Zn2SiO4 phase II, W substituting for Si, site fraction 1/4; GGA-PBEsol (remark: doubtful: the moment doesn't fit the electron count, so bands are partly filled on this k-mesh); net magnetic moment of the simulation cell (spin only) 1.482 Bohr magnetons; highest spin moment of any atom 0.582 Bohr magnetons
tetragonal AgV4Te8 (I-4m2), Se substituting for Te (4-fold site), site fraction 1/16; GGA-PBEsol; density of states within about 0.4 eV of the Fermi energy 0.570 states/eV per atom; DOS spin polarization near EF 24.15 %; net magnetic moment of the simulation cell (spin only) 12.66 Bohr magnetons; highest spin moment of any atom 1.619 Bohr magnetons